Calculated properties

We ran HISS on a-In-Zn-O (In:Zn = 1:1) containing an H_i defect (simulation cell of 162 atoms, sample ID 3, Fermi level at the conduction band bottom, energies vs. ½H$_2$) (remark: a learned potential made the glass; not checked against measurements) and found that its formation energy at the most stable site in charge state +1 is -1.33 eV. When H at an interstitial site in amorphous In-Si-Zn oxide (In:Si:Zn = 3:1:2 at. ratio) (averaged across samples, E$_F$ at the CBM, relative to half the H$_2$ energy) is calculated with hybrid DFT (HSE06) (remark: a learned potential made the glass; not checked against measurements), the formation energy at the most stable site in charge state +1 is -0.99 eV and the formation energy at the most stable site in charge state -1 (hydride only at charge -1) is 0.48 eV. We ran HSE06 (relaxed in HSE06) on interstitial H in amorphous SnO2 (156-atom sample no. 6, Fermi level at the conduction band minimum, against ½H2) (remark: a learned potential made the glass; not checked against measurements) and found that its formation energy at the most stable site in charge state +1 is -1.91 eV, its formation energy at the most stable site in charge state -1 (hydride only at charge -1) is 0.36 eV and its formation energy E$_f$ at the most favorable site for OH with two neighboring trapped electrons at charge -1 is -0.92 eV. We ran HISS on a-Sn-Zn-O (Sn:Zn = 1:1) containing an H_i defect (simulation cell of 155 atoms, sample ID 5, Fermi level at the conduction band bottom, energies vs. ½H$_2$) (remark: a learned potential made the glass; not checked against measurements; includes a lasting rearrangement of the glass) and found that its formation energy E$_f$ at the most favorable site for OH with two neighboring trapped electrons at charge -1 is -0.02 eV.